[PBEsol + Kubo-Greenwood] W2N (I4_1/amd), randomly distributed Al_W substitutional defects, concentration 18% on the tungsten sublattice, 12.0 per 100 sites overall, frozen ions, orientationally averaged (remark: not checked against measurements): residual (zero-temperature) resistivity = 134 uOhm cm, residual resistivity per unit defect concentration = 11 μΩ cm per % of sites
[HSE06-D3(BJ)//r2SCAN+rVV10] GaN(10-10), with one OH on each top Ga and one H on each top N, etch step *Ga + *NH2 + HF(g) → *Ga-F + NH3(g) (HF turning NH2 into NH3; once the site has reacted with 1 HF), 0.99 nm² cell (remark: not checked against measurements): E_ads of the reactant (negative if bound) = -0.70 eV, ΣE(isolated products) − ΣE(isolated reactants) = 0.09 eV, rxn energy (sep. reactants → sep. products, best site found) = -0.39 eV, reaction energy ΔE_r (free reactants to adsorbed products, desorption excluded) = -0.49 eV
[transition-state theory on ωB97M-V//r2SCAN+rVV10] hydroxylated m-ZrO2(-111) with 4.5 × 10¹⁴ bridging OH/cm², reaction O-H* + hexyne → O-(hexyne·H)* (hexyne = 3-hexyne), supercell area 1.33 nm², p_gas = 10 Pa (remark: r2SCAN+rVV10 missed its lab check on sticking probabilities; a lower path may exist; the product can fall back, so it assumes a further step that takes 1 s): log10 of the net rate per site in s⁻¹ at 150 °C, ignoring competing reactions = -6.6, log10 of the net rate per site in s⁻¹ at 250 °C, ignoring competing reactions = -5.9, log10 of the net rate per site in s⁻¹ at 350 °C, ignoring competing reactions = -7.1, log10 of the net rate per site in s⁻¹ at 450 °C, ignoring competing reactions = -8.2
[transition-state theory on optB88-vdW//r2SCAN+rVV10] clean Si(100)-p(2×2) with buckled dimers, reaction PCl3 → PCl2* + Cl*, supercell area 1.18 nm², p_gas = 10 Pa (remark: r2SCAN+rVV10 missed its lab check on sticking probabilities; an upper limit; no saddle was found): log10 of the net rate per site in s⁻¹ at 150 °C, ignoring competing reactions = 4.3, log10 of the net rate per site in s⁻¹ at 250 °C, ignoring competing reactions = 4.3, log10 of the net rate per site in s⁻¹ at 350 °C, ignoring competing reactions = 4.3, log10 of the net rate per site in s⁻¹ at 450 °C, ignoring competing reactions = 4.2
[r²SCAN] low-density a-InGaZnO4 (ρ = 4.75 g/cm³), O atom (bonded to 2 In and 1 Ga; 3.90 Å from the defect) (the lower in coupling of 2 such) at interstitial H (charge -1; as H on metal; nearest metals Ga at 1.5 Å, In at 3.0 Å, Ga at 3.2 Å, Ga at 3.4 Å and Ga at 3.5 Å) (remark: such values missed their lab check; a learned potential made the glass; usually not the lowest form at this charge): NQCC C_Q for ¹⁷O = -3.93 MHz, quadrupole asymmetry parameter η = 0.58
[HISS] a C dangling bond (backed by three Si) near the interface of Al2O3 on 4H-SiC(0001), 1.0 Å into the 4H-SiC from interface 2, the C face, (000-1), of 4H-SiC against Al2O3, total charge 0, reaction: among the atoms of C• + H2, a step that breaks C-H and Al-H and forms C-H, Al-H and Al-H (remark: one path at one site in one model; the dangling bond's spin starts on another atom; an end point may not be fully relaxed; the path dips below its start; the same calculation in HSE06 missed its lab check): energy of the reaction-path starting point relative to the neutral dangling bond and H2 at infinite separation = 1.46 eV
[r2SCAN+rVV10//rev-vdW-DF2] reaction Ru(dmpd)2(g) + 14 O2(g) → Ru(s) + 14 CO2(g) + 11 H2(g), dmpd: 2,4-dimethylpentadienyl (remark: this method missed its lab check, putting depositions too far uphill): electronic reaction energy ΔE_r = -52.63 eV, reaction free energy at 200 °C with each gas at 1 bar = -59.79 eV, reaction free energy at 300 °C with each gas at 1 bar = -60.95 eV, reaction free energy at 400 °C with each gas at 1 bar = -62.13 eV
[ωB97M-V//ωB97X-D3(BJ)] reaction HfF4(AsH3)(g) + e⁻ → HfF4⁺(g) + AsH3(g) + 2e⁻ (remark: not checked against measurements): 0 K thermochemical threshold energy = 14.35 eV
[r²SCAN] Al7BN8 (Cm), Y_B center, chemically ordered alloy (remark: this charge state isn't settled; may be far off, from a poor partition): Bader charge of the Y atom in charge state -2 = 1.97 e
[r2SCAN+rVV10] NH2/NH-terminated amorphous Si3N4 (4.3 NH2/nm², 4.3 NH/nm²), reaction N-H* + AlMe2(OiPr) → N-AlMe2* + iPrOH (AlMe2(OiPr) = isopropoxodimethylaluminium), 1.16 nm² of surface per supercell (remark: not checked against measurements; its edge-sharing tetrahedra may be unusually reactive; one patch of a glass that a learned potential made; the slab has a lower form): reaction energy from the separated reactants to the adsorbed products = -1.64 eV, ΔE_r for non-interacting reactants going to non-interacting products = -0.74 eV, reaction energy for desorption of the gaseous product = 0.91 eV
[ωB97M-V//PBE0-D3(BJ)] the gas-phase reaction TaCl2(OiPr)3 → TaCl(OiPr)3 + Cl: bond-breaking enthalpy at 298 K = 435.6 kJ/mol, Gibbs energy change on reaction at 298 K and 1 bar = 392 kJ/mol, Gibbs energy change on reaction at 500 K and 1 bar = 361 kJ/mol, Gibbs energy change on reaction at 700 K and 1 bar = 331 kJ/mol
[r2SCAN-D4//ωB97X-D3(BJ)] gas-phase ion-pair formation e⁻ + InMe(O2CH) → InMe⁺ + O2CH⁻ + e⁻ (remark: not checked against measurements): 0 K thermochemical threshold energy = 7.00 eV
[scalar-relativistic CCSD(T)] an isolated pair of neutral P and Cl atoms, lowest electronic state found, relative to the separate atoms (remark: not checked against measurements): interaction energy ΔE_int at 0.15 Å = 9228.5 eV, interaction energy ΔE_int at 0.2 Å = 5323.9 eV, interaction energy ΔE_int at 0.25 Å = 3347.4 eV, interaction energy ΔE_int at 0.3 Å = 2273.2 eV, interaction energy ΔE_int at 0.35 Å = 1653.1 eV, interaction energy ΔE_int at 0.4 Å = 1203.4 eV
[r2SCAN+rVV10] amorphous SiO2 bearing 4.1 silicon-bound CH3 groups per square nanometer, F atom (bonded to Si of the surface) of reacted hexafluorobutadiene (split into C5H3F5 (with CH3 from the slab, with no bond to the surface) and F (on Si)), coverage 0.69 × 10¹⁴ cm⁻² (remark: one small patch, and a learned potential made the glass; other products may be lower): distance from adsorbate F to the bonded surface Si atom = 1.57 Å, z coordinate relative to the highest non-hydrogen atom of the slab without adsorbate = 0.1 Å
[DFT-LDA] HfO2:Er (6.25 cat%) in the monoclinic P21/c phase with compensating V_O on 1.56% of sites, +2% biaxial strain relative to the polar phase's (001) plane, lowest-energy orientation for this phase, one Hf30Er2O63 SQS cell (remark: not checked against measurements): mean static k value at fixed strain = 17.0, clamped static ε_⊥ with the long axis and the twofold axis in-plane = 19.3, ⟨ε_∞⟩ = 4.89, lowest principal static dielectric constant at constant strain = 14.6, intermediate principal static dielectric constant (strain-clamped) = 17.2, ε_max^S (static, largest principal value) = 19.3
[optB88-vdW//rev-vdW-DF2] cleavage of SiCl2CH2CHCH2* into CH2CHCH2* and SiCl2* on MnP-type RhSi(011) terminated by Si (axis convention b < a < c) (remark: not checked against measurements): reaction energy for separately adsorbed reactants and products = -0.18 eV
[optB88-vdW//rev-vdW-DF2] surface reaction MoOCl2_ads → MoCl2_ads + O_ads on single-crystal Mo(110) (remark: this method puts whole depositions too far uphill): reaction energy for separately adsorbed reactants and products = -0.75 eV
[transition-state theory on ωB97M-V//PBE0-D3(BJ)] the gas-phase reaction SnBr4 + H2S → SnBr3(SH) + HBr (remark: not checked against measurements; the barrier from the reactants' complex may be much higher): log10(k_obs/s⁻¹) under pseudo-first-order conditions, 100 Pa co-reactant, 200 °C = -7.1, log10(k_obs/s⁻¹) under pseudo-first-order conditions, 100 Pa co-reactant, 300 °C = -5.3, log10(k_obs/s⁻¹) under pseudo-first-order conditions, 100 Pa co-reactant, 400 °C = -4.0
[r2SCAN+rVV10] amorphous H12Si108 (a-Si:H, 10 at.% H), one CH4 molecule, most stable site in a single supercell, center 2.51 Å from the nearest unperturbed host atom, shortest guest–host distance d(H–H) = 2.25 Å, static (remark: a learned potential made the glass): QTAIM charge of the molecule = -0.03 e, largest bond distance within the molecule = 1.093 Å, maximum atomic displacement of the glass = 0.23 Å, glass deformation energy E_def = 0.05 eV
[r2SCAN-D4//ωB97X-D3(BJ)] gas-phase dissociative electron attachment e⁻ + HfCl3(NEt2) → HfCl3⁻ + NEt2 (remark: not checked against measurements): 0 K thermochemical threshold energy = 2.92 eV
[r2SCAN-D4//ωB97X-D3(BJ)] reactant complex of the gas-phase ligand exchange Ir(C2H4)2Cp + Al(CH3)3 → Ir(C2H4)2(CH3) + Al(CH3)2Cp, total electron spin 0 (remark: not checked against measurements): enthalpy relative to the separated reactants at 298 K = -46.2 kJ/mol
[RPA@PBEsol//r2SCAN+rVV10] MeOH adsorbed on amorphous HfO2 with 6.7 OH per nm², molecular adsorbate, areal density 0.84 nm⁻² (remark: not checked against measurements; one small patch, and a learned potential made the glass): E_ad (negative values indicate attraction to the surface) = -0.93 eV
[PBE0-D3(BJ)/SMD//B3LYP-D4 with 12 explicit outer waters] reaction [Sr(H2O)9]²⁺ + F⁻ ⇌ [SrF(H2O)7]⁺ + 2 H2O in aqueous solution (remark: the same calculation in ωB97M-V/SMD missed its lab check; the method's mean absolute error on like measurements is 2.2 log units): common logarithm of the equilibrium binding constant at 25 °C = 4.8
[RPBE ΔSCF on r2SCAN+rVV10 geometries] clean W(110), C atom (in CH3In; bonded to 3 H and In) of reacted InMe3 (split into CH3In (on W) and 2 × CH3 (on W)), coverage 0.88 × 10¹⁴ cm⁻² (remark: its lab check passed, but had no case like this; other products may be lower; a charge-transfer final state, so the main line may lie higher): C 1s core-level binding energy relative to E_F (calibrated against one experimental peak) = 283.69 eV
[PBE0-D3(BJ)] gas-phase reaction SiCl3OCH(CH2N(CH3)2)(CH3) → CH3CHCHN(CH3)CH3 + SiCl3OH (remark: not checked against measurements): reaction enthalpy at 298 K = 51.3 kJ/mol, ΔS_rxn (298 K, 1 bar) = 210 J/(mol K)
[ωB97M-V/SMD//B3LYP-D4] aqueous cleavage of the In-O bond of In(OH)2(H2O)-OZn(OH)(H2O)2 (a cluster model of an oxide of In, Ga, Zn or Sn, such as IGZO or ITO) by OH⁻, extra explicit H2O: 3, etchant: 1 mol/L, reaction type: hydrolysis (remark: this method missed its lab check; the metal has fewer neighbors than in many solids, so may react far more easily than its film; the metal may hold too few waters; ωB97M-V's barriers on metals are below measured ones; forms with a further bridge, which can be much lower, were left out): gas-phase electronic energy term in the Gibbs free energy barrier ΔG‡ at 25 °C = 62.1 kJ/mol, continuum solvation contribution to the Gibbs energy of activation at 25 °C = -18.5 kJ/mol, ZPE correction to the activation free energy at 25 °C = -3.0 kJ/mol, thermal enthalpy term in the activation free energy at 25 °C = 0.4 kJ/mol, entropic component of the activation free energy (−TΔS, 25 °C) = -2.4 kJ/mol
[ωB97M-V/SMD//B3LYP-D4 with 12 explicit outer waters] aqueous-phase [MoCl6]−, spin-1/2 octahedral complex: intrinsic atomic orbital charge summed over the explicit outer waters = -0.10 e
[ωB97X-D3(BJ)] product complex of the gas-phase reaction Si(CH3)2(N(CH3)2)2 + Si(OH)(NH2)3 → Si(CH3)2(N(CH3)2)(OSi(NH2)3) + HN(CH3)2, singlet; second reactant: a molecular model of a silanol on nitride; surface modeled: silicon nitride: Si–N distance (bond broken in the reaction) = 4.08 Å, Si-N Mayer bond order (bond broken by the reaction) = 0.00, H–O distance (bond broken in the reaction) = 3.45 Å, H-O Mayer bond order (bond broken by the reaction) = 0.00, Si–O separation for the bond created by the reaction = 1.64 Å, Mayer bond order of the Si–O bond formed in the reaction = 1.15
[ωB97M-V//ωB97X-D3(BJ)] gaseous MoCl(CO)5⁻, anion of: pentacarbonylchloromolybdenum: ground-state 2S + 1 value = 1
[PBE0-D3(BJ) on r2SCAN+rVV10 geometries] a-SiN:H ([H] = 20 at.%, cell composition Si44N62H26), reaction Si-H + H2S → Si-SH + H2 of one molecule with one Si-H bond, one representative 1.48 Å bond, attacked Si coordinated by 2 H and 2 N, leaving H by 1 Si (remark: barely checked against measurements; the glass is a bond-switching model; other bonds change too; probably about 0.2 eV too low, to judge by coupled cluster on molecules): TS energy (relative to the isolated molecule and bare glass) = 1.73 eV
[r²SCAN] non-crystalline Ga-Zn oxide of metal composition Ga:Zn = 2:1, Ga atom (with a share of the trapped electrons; neighbours O at 1.86, 1.91, 2.05 and 2.08 Å; nearest metal Zn at 2.35 Å; 1.82 Å from the defect) at an O vacancy (charge 0; the missing O was bonded to 1 Ga and 2 Zn; nearest metals Zn at 1.3 Å, Ga at 1.8 Å, Zn at 2.8 Å, Ga at 3.0 Å and Zn at 3.1 Å) (remark: such values missed their lab check; a learned potential made the glass; includes a lasting rearrangement of the glass; the sign means little, as η is near 1): quadrupole interaction constant C_Q of the ⁷¹Ga nucleus = -15.7 MHz, quadrupole asymmetry parameter η = 0.88
[LAK on r2SCAN geometries] amorphous phase of In-Ga-Zn-O with 3:1:2 cation stoichiometry, O atom (bonded to 1 In, 1 Ga and 2 Zn; 3.49 Å from the defect) at interstitial H (charge -1; as H on metal; nearest metals Ga at 1.6 Å, In at 2.2 Å, Zn at 3.2 Å, Zn at 3.3 Å and Zn at 3.3 Å) (remark: such values missed their lab check; a learned potential made the glass; usually not the lowest form at this charge): NQCC C_Q for ¹⁷O = 2.78 MHz